Calculated properties

compound  symmetry  system  functional  remark  result
wurtzite GaN  P63mc  -3% uniaxial strain along [0001]  PET-OMat-S (machine-learned potential)  -  elastic strain energy 11.62 meV/atom; stress along the uniaxial loading direction (positive for tension) -10.23 GPa
rocksalt NbC  Fm$\bar{3}$m  +3% biaxial strain in the (001) plane  MACE-MPA-0 (machine-learned potential)  -  elastic strain energy 42.06 meV/atom; average in-plane stress (σ$_{xx}$ + σ$_{yy}$)/2 (tensile > 0) 18.12 GPa
4H-Ag  P6$_{3}$/mmc  -4.5% biaxial strain in the (0001) plane, other dimensions held  PET-OMat-S (machine-learned potential)  -  elastic strain energy 55.21 meV/atom; average in-plane stress (σ$_{xx}$ + σ$_{yy}$)/2 (tensile > 0) -12.70 GPa
cooperite (PtS)  -  -0.5% uniaxial strain along [001]  optB88-vdW  -  elastic strain energy 0.275 meV/atom; stress along the uniaxial loading direction (positive for tension) -0.898 GPa
cubic BN  F$\bar{4}$3m  -3% uniaxial strain along [110]  r2SCAN  -  elastic strain energy 16.78 meV/atom; stress along the uniaxial loading direction (positive for tension) -30.64 GPa
zinc-blende GaSb  F-43m  +2.4% biaxial strain in the (001) plane  PET-OMAD-S (machine-learned potential)  -  elastic strain energy 6.730 meV/atom; average in-plane stress (σ$_{xx}$ + σ$_{yy}$)/2 (tensile > 0) 1.563 GPa
Hf2Ge  I4/mcm  -2.4% biaxial strain in the (001) plane  r2SCAN  -  elastic strain energy 22.41 meV/atom; average in-plane stress (σ$_{xx}$ + σ$_{yy}$)/2 (tensile > 0) -7.997 GPa
trigonal CaCd$_{2}$P$_{2}$  P$\bar{3}$m1  +1.2% biaxial strain in the (0001) plane  LDA  -  elastic strain energy 2.749 meV/atom; average in-plane stress (σ$_{xx}$ + σ$_{yy}$)/2 (tensile > 0) 1.843 GPa
Mg2Si  Fm-3m  -0.8% biaxial strain in the (001) plane  PET-MAD-S 1.6+D3(BJ) (machine-learned potential)  -  elastic strain energy 1.243 meV/atom; average in-plane stress (σ$_{xx}$ + σ$_{yy}$)/2 (tensile > 0) -1.220 GPa
L12 ScAl3  Pm-3m  +2.4% biaxial strain in the (111) plane, other dimensions held  PET-OMat-S (machine-learned potential)  -  elastic strain energy 11.52 meV/atom; average in-plane stress (σ$_{xx}$ + σ$_{yy}$)/2 (tensile > 0) 4.381 GPa
B2 MgAu  -  -1.6% uniaxial strain along [001]  PET-OMat-S (machine-learned potential)  -  elastic strain energy 0.758 meV/atom; stress along the uniaxial loading direction (positive for tension) -0.857 GPa
InAlPAs  P3m1  +1.2% biaxial strain in the (0001) plane  GFN1-xTB (tight binding)  -  elastic strain energy 2.593 meV/atom; average in-plane stress (σ$_{xx}$ + σ$_{yy}$)/2 (tensile > 0) 1.487 GPa
fcc Al  -  +1.5% biaxial strain in the (001) plane  PET-MAD-S 1.6 (machine-learned potential)  -  elastic strain energy 2.068 meV/atom; average in-plane stress (σ$_{xx}$ + σ$_{yy}$)/2 (tensile > 0) 1.495 GPa
rocksalt YAs  -  -4.5% biaxial strain in the (001) plane, other dimensions held  PBEsol  -  elastic strain energy 78.42 meV/atom; average in-plane stress (σ$_{xx}$ + σ$_{yy}$)/2 (tensile > 0) -13.34 GPa
wurtzite ZnTe  P63mc  +0.8% uniaxial strain along [0001]  PET-OMAD-S+D3(BJ) (machine-learned potential)  -  elastic strain energy 0.479 meV/atom; stress along the uniaxial loading direction (positive for tension) 0.711 GPa
gray tin (Sn)  -  -0.8% uniaxial strain along [110]  PET-OMAD-S (machine-learned potential)  -  elastic strain energy 0.388 meV/atom; stress along the uniaxial loading direction (positive for tension) -0.437 GPa
Mg3Sb2  P-3m1  +1% uniaxial strain along [11-20]  MACE-MPA-0 (machine-learned potential)  -  elastic strain energy 0.341 meV/atom; stress along the uniaxial loading direction (positive for tension) 0.400 GPa
zincblende ZnO  -  +2.4% uniaxial strain along [110]  rigid-ion Morse (force field)  -  elastic strain energy 1.925 meV/atom; stress along the uniaxial loading direction (positive for tension) 2.128 GPa
2H-SiC  -  +0.8% biaxial strain in the (11-20) plane  MEAM (force field)  -  elastic strain energy 2.135 meV/atom; average in-plane stress (σ$_{xx}$ + σ$_{yy}$)/2 (tensile > 0) 4.115 GPa
hexagonal La2O3  P-3m1  +1.2% biaxial strain in the (0001) plane  PET-OMat-S (machine-learned potential)  -  elastic strain energy 3.104 meV/atom; average in-plane stress (σ$_{xx}$ + σ$_{yy}$)/2 (tensile > 0) 2.431 GPa
hcp Li  P6$_{3}$/mmc  +3% uniaxial strain along [0001]  PBEsol  doubtful: the k-mesh, or the interpolation on it, may be too coarse  elastic strain energy 1.787 meV/atom; stress along the uniaxial loading direction (positive for tension) 1.039 GPa
hexagonal LiO  -  +3% biaxial strain in the (11-20) plane, other dimensions held  PET-OMat-S (machine-learned potential)  -  elastic strain energy 7.530 meV/atom; average in-plane stress (σ$_{xx}$ + σ$_{yy}$)/2 (tensile > 0) 4.511 GPa
B2 VRu  -  +1.8% shear strain between [001] and [110]  PET-OMat-S (machine-learned potential)  -  elastic strain energy 1.264 meV/atom; shearing stress (τ) 1.660 GPa
rhombohedral BeZnSeTe  R3m  +1% uniaxial strain along [0001]  MACE-MPA-0 (machine-learned potential)  -  elastic strain energy 0.813 meV/atom; stress along the uniaxial loading direction (positive for tension) 1.114 GPa